DFT results

AuN2 (No. 69), with the lattice vectors of AuO2 by rev-vdW-DF2 → computed band-gap energy 0.0 eV
AgIn (No. 164), ε_biax = +2% in the (0001) plane by r²SCAN → mean atomic volume 22 Å^3/atom